First-principles data

* methylated amorphous SiO2 with 2.8 Si-CH3/nm² and 1.4 OH/nm² (model of SiOCH), reaction O-H* + SiH3Me → O-SiH2Me* + H2 (SiH3Me = methylsilane), 1.45 nm² slab cell, gas phase at 10 Pa: transition-state theory on r²SCAN+rVV10 (remark: this method missed its lab check on sticking probabilities; one patch of a glass that a learned potential made; the slab may have a lower form) Arrhenius activation energy Ea with the adsorbed state as initial state, T = 250 °C 1.49 eV, log10 A (s⁻¹), reaction from the adsorbed state, 250 °C 11.3, log10 of the surface reaction rate constant relative to the adsorbed state, k in s⁻¹, T = 250 °C -3.0, lg(k_rev/s⁻¹), T = 250 °C -12.9, log10 of the reaction probability per impingement at T = 250 °C -15.2